When a free-standing 2D crystal of plumboselite (Pb3SeO5) (1 monolayer) is calculated with HSE06, the calculated E_gap is 4.11 eV. We ran PBEsol on Cd substituting for Ti (site 2 of 2) in D024 TiPt3 (P63/mmc) (1 in 8) and found that its ΔE_sub is 2.28 eV. When the (0 0 1) facet of orthorhombic TiSc2O5 (Cmcm, no. 63) (film thickness 10.0 Å) is calculated with r2SCAN+D3(BJ), the E_vac − E_VBM is 7.67 eV. We ran AM05 on substitutional Zr on the Ti site (Zr_Ti) (site 2 of 3) in trigonal Al2WTi3C2 (P3m1, no. 156) (site fraction 1/12) and found that its electronic density of states near the Fermi level (within about 0.4 eV) is 0.387 states/eV per atom. When substitutional O on the N site (O_N) in cubic Zr4N (Pm-3m, no. 221) (site fraction 1/8) is calculated with r2SCAN+rVV10, the electronic density of states near the Fermi level (within about 0.4 eV) is 0.795 states/eV per atom. Experimentally, CuCNS (β, R3m) has an optical gap of 3.6 eV (p-type, absorption edge at 345 nm, diffuse reflectance). We ran r2SCAN+rVV10 on Fe substituting for Cu in 3R β-CuCNS (R3m) (1 in 8) and found that its calculated maximum gap around the Fermi energy is 1.113 eV and its calculated highest occupied to lowest unoccupied eigenvalue gap is 1.113 eV. We ran r2SCAN+rVV10 on the (10-11) facet of rhombohedral Ni2Se3 (R-3c, no. 167) (film thickness 5.0 Å) and found that its workfunction is 5.30 eV. When the (1 0 0) facet of tetragonal Ag2MgSiTe4 (I-42m, no. 121) (film thickness 15.7 Å) is calculated with HSE06, the average distance from each atom to its closest neighbor is 2.599 Å, the z_max − z_min of the slab's atomic positions is 15.98 Å and the minimum nearest-neighbour distance is 2.452 Å. When substitutional Bi on the Na site (Bi_Na) (next to 8 Na) in cubic Li3Na5 (Im-3m, no. 229) (site fraction 1/20) is calculated with HSE12s, the electronic density of states near the Fermi level (within about 0.4 eV) is 0.398 states/eV per atom. When the (0 1 0) facet of orthorhombic Ni5Mg (Cmmm, no. 65) (film thickness 10.7 Å) is calculated with WC, the workfunction is 4.54 eV. When the (1 1 0) facet of tetragonal RhCaN (P4/mmm, no. 123) (film thickness 12.6 Å) is calculated with N12 (remark: doubtful), the workfunction is 3.18 eV. When Te substituting for S in HfSn3S2Se6 (P2/m) (1 in 4) is calculated with rVV10, the calculated highest occupied to lowest unoccupied eigenvalue gap is 0.000 eV. When the (1 1 0) facet of tetragonal Co3Ti2Sc (P4/mmm, no. 123) (film thickness 8.4 Å) is calculated with r2SCAN+rVV10 (remark: doubtful), the magnetization M is 0.17 μ_B/atom. When hexagonal Sr3Na3P2Sb (P-62m, no. 189) is calculated with MACE-MPA-0+D3(BJ) (machine-learned potential), the average volume per atom is 26.4 Å³ per atom. When the (010) surface of InGaPAs (Pmm2) (10.2 Å film) is calculated with HSE06, the calculated E_gap is 1.30 eV. When substitutional Ta on the Ti site (Ta_Ti) in half-Heusler PtTiGe (F-43m, no. 216) (site fraction 1/8) is calculated with r²SCAN, the calculated maximum gap around the Fermi energy is 1.108 eV and the calculated highest occupied to lowest unoccupied eigenvalue gap is 0.000 eV.